First-principles data

orthorhombic Ca2Sn was studied in DFT-r2SCAN, where its root-mean-square displacement of calcium atoms along a at 298 K equals 0.134 angstrom, its RMS atomic displacement (Ca, b axis, 298 K) equals 0.125 angstrom, its 298 K rms displacement ⟨u_c²⟩^(1/2) of calcium atoms equals 0.119 angstrom, its root-mean-square displacement of tin atoms along a at 298 K equals 0.128 angstrom, its RMS atomic displacement (Sn, b axis, 298 K) equals 0.106 angstrom and its 298 K rms displacement ⟨u_c²⟩^(1/2) of tin atoms equals 0.107 angstrom.

SrCa2Te3 (Immm) was studied in r²SCAN+rVV10, where its root-mean-square displacement of strontium atoms along a at 298 K equals 0.107 angstrom, its RMS atomic displacement (Sr, b axis, 298 K) equals 0.101 angstrom, its 298 K rms displacement ⟨u_c²⟩^(1/2) of strontium atoms equals 0.109 angstrom, its root-mean-square displacement of calcium atoms along a at 298 K equals 0.111 angstrom, its RMS atomic displacement (Ca, b axis, 298 K) equals 0.116 angstrom and its 298 K rms displacement ⟨u_c²⟩^(1/2) of calcium atoms equals 0.110 angstrom.

Within DFT-r2SCAN, Ba2(CO3)F2 (No. 60) is found to have a root-mean-square displacement of oxygen atoms along a at 298 K of 0.118 angstrom, an RMS atomic displacement (O, b axis, 298 K) of 0.102 angstrom, a 298 K rms displacement ⟨u_c²⟩^(1/2) of oxygen atoms of 0.149 angstrom, a root-mean-square displacement of fluorine atoms along a at 298 K of 0.110 angstrom, an RMS atomic displacement (F, b axis, 298 K) of 0.114 angstrom and a 298 K rms displacement ⟨u_c²⟩^(1/2) of fluorine atoms of 0.125 angstrom.

Within DFT-r2SCAN, SrBi2O6 (No. 162) is found to have a 298 K rms displacement ⟨u_c²⟩^(1/2) of strontium atoms of 0.083 angstrom, a √⟨u_⊥c²⟩ of Sr at 298 K of 0.100 angstrom, a 298 K rms displacement ⟨u_c²⟩^(1/2) of bismuth atoms of 0.093 angstrom, a √⟨u_⊥c²⟩ of Bi at 298 K of 0.070 angstrom, a 298 K rms displacement ⟨u_c²⟩^(1/2) of oxygen atoms of 0.106 angstrom and a √⟨u_⊥c²⟩ of O at 298 K of 0.100 angstrom.

KMoSbO5 (No. 14) was studied in DFT-r2SCAN, where its root-mean-square displacement of antimony atoms along a at 298 K equals 0.105 angstrom, its RMS atomic displacement (Sb, b axis, 298 K) equals 0.111 angstrom, its 298 K rms displacement ⟨u_c²⟩^(1/2) of antimony atoms equals 0.101 angstrom, its root-mean-square displacement of oxygen atoms along a at 298 K equals 0.144 angstrom, its RMS atomic displacement (O, b axis, 298 K) equals 0.147 angstrom and its 298 K rms displacement ⟨u_c²⟩^(1/2) of oxygen atoms equals 0.153 angstrom.

Within r²SCAN+rVV10, Ca2PbAlF9 (P-1) is found to have a root-mean-square displacement of calcium atoms along a at 298 K of 0.081 angstrom, an RMS atomic displacement (Ca, b axis, 298 K) of 0.081 angstrom, a 298 K rms displacement ⟨u_c²⟩^(1/2) of calcium atoms of 0.084 angstrom, a root-mean-square displacement of lead atoms along a at 298 K of 0.111 angstrom, an RMS atomic displacement (Pb, b axis, 298 K) of 0.110 angstrom and a 298 K rms displacement ⟨u_c²⟩^(1/2) of lead atoms of 0.095 angstrom.

NiRhTaO6 (No. 102) was studied in r²SCAN+U, where its 298 K rms displacement ⟨u_c²⟩^(1/2) of oxygen atoms equals 0.068 angstrom and its √⟨u_⊥c²⟩ of O at 298 K equals 0.076 angstrom.

Rb2Hg2PdBr8 (No. 12) was studied in r²SCAN+rVV10, where its root-mean-square displacement of palladium atoms along a at 298 K equals 0.135 angstrom, its RMS atomic displacement (Pd, b axis, 298 K) equals 0.128 angstrom, its 298 K rms displacement ⟨u_c²⟩^(1/2) of palladium atoms equals 0.142 angstrom, its root-mean-square displacement of bromine atoms along a at 298 K equals 0.152 angstrom, its RMS atomic displacement (Br, b axis, 298 K) equals 0.204 angstrom and its 298 K rms displacement ⟨u_c²⟩^(1/2) of bromine atoms equals 0.176 angstrom.

Within DFT-r2SCAN, D024 HfPd3 (No. 194) is found to have a 298 K rms displacement ⟨u_c²⟩^(1/2) of hafnium atoms of 0.068 angstrom, a √⟨u_⊥c²⟩ of Hf at 298 K of 0.065 angstrom, a 298 K rms displacement ⟨u_c²⟩^(1/2) of palladium atoms of 0.068 angstrom and a √⟨u_⊥c²⟩ of Pd at 298 K of 0.066 angstrom.

wolframite-type NiWO4 was studied in r²SCAN+U, where its root-mean-square displacement of nickel atoms along a at 298 K equals 0.068 angstrom, its RMS atomic displacement (Ni, b axis, 298 K) equals 0.069 angstrom, its 298 K rms displacement ⟨u_c²⟩^(1/2) of nickel atoms equals 0.064 angstrom, its root-mean-square displacement of tungsten atoms along a at 298 K equals 0.062 angstrom, its RMS atomic displacement (W, b axis, 298 K) equals 0.055 angstrom and its 298 K rms displacement ⟨u_c²⟩^(1/2) of tungsten atoms equals 0.051 angstrom.

SrZnOS (No. 186) was studied in DFT-r2SCAN, where its 298 K rms displacement ⟨u_c²⟩^(1/2) of sulfur atoms equals 0.101 angstrom and its √⟨u_⊥c²⟩ of S at 298 K equals 0.087 angstrom.

Within r²SCAN+rVV10, Sr2AlGeP (No. 11) is found to have a root-mean-square displacement of germanium atoms along a at 298 K of 0.112 angstrom, an RMS atomic displacement (Ge, b axis, 298 K) of 0.091 angstrom, a 298 K rms displacement ⟨u_c²⟩^(1/2) of germanium atoms of 0.130 angstrom, a root-mean-square displacement of phosphorus atoms along a at 298 K of 0.098 angstrom, an RMS atomic displacement (P, b axis, 298 K) of 0.101 angstrom and a 298 K rms displacement ⟨u_c²⟩^(1/2) of phosphorus atoms of 0.107 angstrom.

Within DFT-r2SCAN, La6TeO12 (R-3) is found to have a 298 K rms displacement ⟨u_c²⟩^(1/2) of lanthanum atoms of 0.069 angstrom, a √⟨u_⊥c²⟩ of La at 298 K of 0.071 angstrom, a 298 K rms displacement ⟨u_c²⟩^(1/2) of tellurium atoms of 0.057 angstrom, a √⟨u_⊥c²⟩ of Te at 298 K of 0.059 angstrom, a 298 K rms displacement ⟨u_c²⟩^(1/2) of oxygen atoms of 0.086 angstrom and a √⟨u_⊥c²⟩ of O at 298 K of 0.088 angstrom.

C6H8MnO4S2 (No. 18) was studied in r²SCAN+rVV10, where its root-mean-square displacement of sulfur atoms along a at 298 K equals 0.126 angstrom, its RMS atomic displacement (S, b axis, 298 K) equals 0.132 angstrom and its 298 K rms displacement ⟨u_c²⟩^(1/2) of sulfur atoms equals 0.136 angstrom.

Within r²SCAN+rVV10, MgSnBi2 (No. 122) is found to have a 298 K rms displacement ⟨u_c²⟩^(1/2) of magnesium atoms of 0.180 angstrom, a √⟨u_⊥c²⟩ of Mg at 298 K of 0.180 angstrom, a 298 K rms displacement ⟨u_c²⟩^(1/2) of tin atoms of 0.140 angstrom, a √⟨u_⊥c²⟩ of Sn at 298 K of 0.159 angstrom, a 298 K rms displacement ⟨u_c²⟩^(1/2) of bismuth atoms of 0.158 angstrom and a √⟨u_⊥c²⟩ of Bi at 298 K of 0.158 angstrom.

orthorhombic SiS2 (Ibam) was studied in r²SCAN+rVV10, where its root-mean-square displacement of silicon atoms along a at 298 K equals 0.169 angstrom, its RMS atomic displacement (Si, b axis, 298 K) equals 0.164 angstrom, its 298 K rms displacement ⟨u_c²⟩^(1/2) of silicon atoms equals 0.101 angstrom, its root-mean-square displacement of sulfur atoms along a at 298 K equals 0.185 angstrom, its RMS atomic displacement (S, b axis, 298 K) equals 0.182 angstrom and its 298 K rms displacement ⟨u_c²⟩^(1/2) of sulfur atoms equals 0.125 angstrom.

LaIr2O6 (No. 162) was studied in DFT-r2SCAN, where its 298 K rms displacement ⟨u_c²⟩^(1/2) of lanthanum atoms equals 0.073 angstrom, its √⟨u_⊥c²⟩ of La at 298 K equals 0.090 angstrom, its 298 K rms displacement ⟨u_c²⟩^(1/2) of iridium atoms equals 0.075 angstrom, its √⟨u_⊥c²⟩ of Ir at 298 K equals 0.064 angstrom, its 298 K rms displacement ⟨u_c²⟩^(1/2) of oxygen atoms equals 0.099 angstrom and its √⟨u_⊥c²⟩ of O at 298 K equals 0.090 angstrom.

MgAl2Se4 (No. 121) was studied in r²SCAN+rVV10, where its 298 K rms displacement ⟨u_c²⟩^(1/2) of magnesium atoms equals 0.108 angstrom, its √⟨u_⊥c²⟩ of Mg at 298 K equals 0.121 angstrom, its 298 K rms displacement ⟨u_c²⟩^(1/2) of aluminum atoms equals 0.109 angstrom, its √⟨u_⊥c²⟩ of Al at 298 K equals 0.100 angstrom, its 298 K rms displacement ⟨u_c²⟩^(1/2) of selenium atoms equals 0.106 angstrom and its √⟨u_⊥c²⟩ of Se at 298 K equals 0.104 angstrom.

AgGe2AsSe6 (C2/c) was studied in r²SCAN+rVV10, where its root-mean-square displacement of silver atoms along a at 298 K equals 0.157 angstrom, its RMS atomic displacement (Ag, b axis, 298 K) equals 0.243 angstrom, its 298 K rms displacement ⟨u_c²⟩^(1/2) of silver atoms equals 0.182 angstrom, its root-mean-square displacement of germanium atoms along a at 298 K equals 0.113 angstrom, its RMS atomic displacement (Ge, b axis, 298 K) equals 0.124 angstrom and its 298 K rms displacement ⟨u_c²⟩^(1/2) of germanium atoms equals 0.116 angstrom.

Within DFT-r2SCAN, Sr2CuRhO5 (No. 36) is found to have a root-mean-square displacement of rhodium atoms along a at 298 K of 0.057 angstrom, an RMS atomic displacement (Rh, b axis, 298 K) of 0.078 angstrom, a 298 K rms displacement ⟨u_c²⟩^(1/2) of rhodium atoms of 0.063 angstrom, a root-mean-square displacement of oxygen atoms along a at 298 K of 0.079 angstrom, an RMS atomic displacement (O, b axis, 298 K) of 0.094 angstrom and a 298 K rms displacement ⟨u_c²⟩^(1/2) of oxygen atoms of 0.096 angstrom.

Within r²SCAN+rVV10, Sr5Bi3 (No. 193) is found to have a 298 K rms displacement ⟨u_c²⟩^(1/2) of strontium atoms of 0.160 angstrom, a √⟨u_⊥c²⟩ of Sr at 298 K of 0.115 angstrom, a 298 K rms displacement ⟨u_c²⟩^(1/2) of bismuth atoms of 0.133 angstrom and a √⟨u_⊥c²⟩ of Bi at 298 K of 0.095 angstrom.

LaCrO4 (No. 14) was studied in r²SCAN+U, where its root-mean-square displacement of oxygen atoms along a at 298 K equals 0.098 angstrom, its RMS atomic displacement (O, b axis, 298 K) equals 0.107 angstrom and its 298 K rms displacement ⟨u_c²⟩^(1/2) of oxygen atoms equals 0.102 angstrom.

Within r²SCAN+U, Ta2VO6 (No. 12) is found to have a root-mean-square displacement of tantalum atoms along a at 298 K of 0.060 angstrom, an RMS atomic displacement (Ta, b axis, 298 K) of 0.053 angstrom, a 298 K rms displacement ⟨u_c²⟩^(1/2) of tantalum atoms of 0.063 angstrom, a root-mean-square displacement of vanadium atoms along a at 298 K of 0.077 angstrom, an RMS atomic displacement (V, b axis, 298 K) of 0.091 angstrom and a 298 K rms displacement ⟨u_c²⟩^(1/2) of vanadium atoms of 0.064 angstrom.

Within r²SCAN+U, LiCaVF6 (No. 149) is found to have a 298 K rms displacement ⟨u_c²⟩^(1/2) of fluorine atoms of 0.121 angstrom and a √⟨u_⊥c²⟩ of F at 298 K of 0.113 angstrom.